{"compound": "L12 LaPd3", "space_group": "Pm-3m", "method": "r2SCAN", "net magnetic moment [μB/atom]": 0.0}
{"compound": "NiEr3Si3", "space_group": "#12", "method": "r2SCAN", "remark": "4f moments left out", "net magnetic moment [μB/atom]": 0.0}